Computed values

According to HSE06, interstitial H near SiO2 on polar GaN faces (in GaN, 4.8 Å from interface 2 on its N face (000-1) facing SiO2, relaxed with 1 N bond(s) at charge +1 and 3 Ga bond(s) at charge -1) (remark: one site in one model; this method missed its lab check) has a transition level above valence band of GaN (+1/-1) of 2.83 eV, a transition level below conduction band of GaN (+1/-1) of 0.38 eV, a transition level above valence band of amorphous SiO2 (+1/-1) of 3.90 eV and a transition level below conduction band of amorphous SiO2 (+1/-1) of 3.57 eV.
At the r2SCAN+rVV10 level, the etch step (*O)3SiH + HCl(g) → (*O)3SiCl + H2(g) (HCl replacing H) on α-cristobalite SiO2(101) with 4.9 Si-H per nm² (cell area 1.63 nm²) shows a highest occupied level of the slab (after the step, with any gaseous product gone, relative to vacuum) of -8.23 eV, a lowest unoccupied level of the slab (after the step, with any gaseous product gone, relative to vacuum) of -0.90 eV and a change in the cell's outward dipole (after the step, with any gaseous product gone, from the surface before the step) of -0.12 e Å.
At the binary-encounter-Bethe (BEB) theory on Hartree-Fock orbitals with an ωB97M-V threshold level, gaseous GaHEt2 (name: diethylhydridogallium) (remark: not checked against measurements) shows a total electron-impact ionization cross section at 10 eV of 0.133 Å², a total electron-impact ionization cross section at 12 eV of 0.639 Å², a total electron-impact ionization cross section at 15 eV of 1.94 Å², a total electron-impact ionization cross section at 20 eV of 5.30 Å², a total electron-impact ionization cross section at 30 eV of 10.1 Å² and a total electron-impact ionization cross section at 50 eV of 14.0 Å².
At the r2SCAN on HSE06 geometries level, the vacancy-vacancy pair (v_{C}–v_{Si}) in 3C-carborundum (3C polytype, charge +1, spin 3/2, about C3v symmetry, nucleus: Si with 4 C at 1.88 to 1.89 Å, 4.61 Å from the atom with the most spin, mean of 6 alike) (remark: a state with opposed spins is lower; not HSE06's ground state) shows a net spin on the atom (in its Voronoi cell) of 0.007 electrons.